Simulation summary

Formula  Method  Remark  Result
single Cu atom on free-standing monolayer 1H-MoSe₂ with one Se of the top layer substituted by O  rev-vdW-DF2 on r²SCAN+rVV10 geometries  the same calculation in r2SCAN+rVV10 missed its lab check; the path crosses beside the opening  energy relative to the free atom (at the transition state for passing through) 0.71 eV; energy relative to an adatom on the pristine sheet (at the transition state for passing through) 1.93 eV
one W atom on free-standing graphene with a six-atom hole (one ring) whose 6 rim atoms each carry one F  HSE06+rVV10 on r²SCAN+rVV10 geometries  the same calculation in r2SCAN+rVV10 missed its lab check; the highest hop lies on one face, not in the crossing  energy relative to the free atom (at the transition state for passing through) 0.14 eV; energy relative to an adatom on the pristine sheet (at the transition state for passing through) 0.69 eV
one Ir atom on free-standing graphene with a six-atom hole (one ring) whose 6 rim atoms are replaced by O  HSE06+rVV10 on r²SCAN+rVV10 geometries  the same calculation in r2SCAN+rVV10 missed its lab check  energy relative to the free atom (at the transition state for passing through) -0.08 eV; energy relative to an adatom on the pristine sheet (at the transition state for passing through) 1.10 eV
Au (single atom) / free-standing pristine 1L InSe  r²SCAN+rVV10  this method missed its lab check; may not be converged  energy relative to the free atom (at the transition state for passing through) -0.68 eV; energy relative to bulk Au (at the transition state for passing through) 3.14 eV
single Pt atom on freestanding pristine monolayer 1T-ZrS₂  r²SCAN+rVV10  this method missed its lab check; may not be converged  energy relative to the free atom (at the transition state for passing through) -2.68 eV; energy relative to bulk Pt (at the transition state for passing through) 3.43 eV
single Pb atom on freestanding pristine monolayer 1T-SnS₂  r²SCAN+rVV10  this method missed its lab check; may not be converged; the highest hop lies on one face, not in the crossing  energy relative to the free atom (at the transition state for passing through) -0.27 eV; energy relative to bulk Pb (at the transition state for passing through) 2.83 eV
one K atom on free-standing monolayer h-BN with a six-atom hole (one ring)  rev-vdW-DF2 on r²SCAN+rVV10 geometries  the same calculation in r2SCAN+rVV10 missed its lab check; the saddle is unconfirmed  energy relative to the free atom (at the transition state for passing through) -3.00 eV; energy relative to an adatom on the pristine sheet (at the transition state for passing through) -2.78 eV
lone Pd atom on free-standing trigonal-prismatic (1H) monolayer MoS₂ with two O replacing the stacked S pair of one column  r²SCAN+rVV10  this method missed its lab check  energy relative to the free atom (at the transition state for passing through) 2.68 eV; energy relative to bulk Pd (at the transition state for passing through) 7.12 eV; energy relative to an adatom on the pristine sheet (at the transition state for passing through) 5.33 eV
single Sr atom on suspended single-layer 1T-SnS₂ with one V_S in the top face  r²SCAN+rVV10  this method missed its lab check; the highest hop lies on one face, not in the crossing  energy relative to the free atom (at the transition state for passing through) -3.31 eV; energy relative to bulk Sr (at the transition state for passing through) -1.33 eV; energy relative to an adatom on the pristine sheet (at the transition state for passing through) 0.68 eV
single Rh atom on suspended single-layer 1T-HfSe₂ with one V_Se in the top face  RPBE on r²SCAN+rVV10 geometries  the same calculation in r2SCAN+rVV10 missed its lab check; may not be converged  energy relative to the free atom (at the transition state for passing through) -3.71 eV; energy relative to an adatom on the pristine sheet (at the transition state for passing through) -0.06 eV
one Na atom on free-standing monolayer 1H-NbS2 with one S vacancy in the upper face  rev-vdW-DF2  the same calculation in r2SCAN+rVV10 missed its lab check  energy relative to the free atom (at the transition state for passing through) 1.63 eV; energy relative to bulk Na (at the transition state for passing through) 2.64 eV; energy relative to an adatom on the pristine sheet (at the transition state for passing through) 4.81 eV
single Mo atom on freestanding pristine monolayer 1H-MoSe₂  HSE06+rVV10 on r²SCAN+rVV10 geometries  the same calculation in r2SCAN+rVV10 missed its lab check  energy relative to the free atom (at the transition state for passing through) -0.14 eV
one Mn atom on free-standing monolayer 1T-SnS2 with two S vacancies, one in each face and as close as they can be  HSE06+rVV10 on r²SCAN+rVV10 geometries  the same calculation in r2SCAN+rVV10 missed its lab check  energy relative to the free atom (at the transition state for passing through) -1.19 eV; energy relative to an adatom on the pristine sheet (at the transition state for passing through) 1.64 eV
single Li atom on freestanding pristine monolayer 1T-ZrS₂  RPBE on r²SCAN+rVV10 geometries  the same calculation in r2SCAN+rVV10 missed its lab check; may not be converged  energy relative to the free atom (at the transition state for passing through) 0.46 eV
one Pt atom on free-standing graphene with a divacancy whose 4 rim atoms each carry one H  RPBE on r²SCAN+rVV10 geometries  the same calculation in r2SCAN+rVV10 missed its lab check; the highest hop lies on one face, not in the crossing  energy relative to the free atom (at the transition state for passing through) -0.63 eV; energy relative to an adatom on the pristine sheet (at the transition state for passing through) 0.46 eV
single Cu atom on freestanding 1H-WS₂ monolayer with two adjacent S column vacancies (four S atoms missing)  RPBE on r²SCAN+rVV10 geometries  the same calculation in r2SCAN+rVV10 missed its lab check  energy relative to the free atom (at the transition state for passing through) 0.02 eV; energy relative to an adatom on the pristine sheet (at the transition state for passing through) 0.56 eV
one V atom on free-standing monolayer 1T-PtSe2 with two Se vacancies, one in each face and as close as they can be  r²SCAN+rVV10  this method missed its lab check; may not be converged  energy relative to the free atom (at the transition state for passing through) -4.69 eV; energy relative to bulk V (at the transition state for passing through) 0.22 eV; energy relative to an adatom on the pristine sheet (at the transition state for passing through) -1.75 eV
Y/1H-NbS₂ monolayer with one upper-face S monovacancy (one Y atom, no substrate)  rev-vdW-DF2  the same calculation in r2SCAN+rVV10 missed its lab check  energy relative to the free atom (at the transition state for passing through) -3.43 eV; energy relative to bulk Y (at the transition state for passing through) 0.80 eV; energy relative to an adatom on the pristine sheet (at the transition state for passing through) 3.77 eV
lone Au atom on free-standing trigonal-prismatic (1H) monolayer MoS₂ with two O replacing the stacked S pair of one column  RPBE on r²SCAN+rVV10 geometries  the same calculation in r2SCAN+rVV10 missed its lab check  energy relative to the free atom (at the transition state for passing through) 6.04 eV; energy relative to an adatom on the pristine sheet (at the transition state for passing through) 6.37 eV
single Ti atom on free-standing monolayer 1H-MoS₂ with one S of the top layer substituted by O  rev-vdW-DF2 on r²SCAN+rVV10 geometries  the same calculation in r2SCAN+rVV10 missed its lab check  energy relative to the free atom (at the transition state for passing through) -1.11 eV; energy relative to an adatom on the pristine sheet (at the transition state for passing through) 1.61 eV
single Hf atom on freestanding pristine monolayer 1H-MoTe₂  rev-vdW-DF2 on r²SCAN+rVV10 geometries  the same calculation in r2SCAN+rVV10 missed its lab check; the top is a crossing of two electronic states  energy relative to the free atom (at the transition state for passing through) -1.61 eV
one Y atom on free-standing monolayer 1T-HfSe2 with one Se vacancy in the upper face  RPBE on r²SCAN+rVV10 geometries  the same calculation in r2SCAN+rVV10 missed its lab check; may not be converged  energy relative to the free atom (at the transition state for passing through) -1.68 eV; energy relative to an adatom on the pristine sheet (at the transition state for passing through) 2.06 eV
K adatom on a free-standing 1H-WSe₂ monolayer with a V_Se2 column vacancy (top and bottom Se of the same column missing)  HSE06+rVV10 on r²SCAN+rVV10 geometries  the same calculation in r2SCAN+rVV10 missed its lab check; the top is a crossing of two electronic states; the highest hop lies on one face, not in the crossing  energy relative to the free atom (at the transition state for passing through) 3.08 eV; energy relative to an adatom on the pristine sheet (at the transition state for passing through) 4.22 eV
Sb (single atom) / free-standing 1L h-BN with tetravacancy (1 N + 3 adjacent atoms missing)  RPBE on r²SCAN+rVV10 geometries  the same calculation in r2SCAN+rVV10 missed its lab check; the top is a crossing of two electronic states  energy relative to the free atom (at the transition state for passing through) -4.46 eV; energy relative to an adatom on the pristine sheet (at the transition state for passing through) -4.58 eV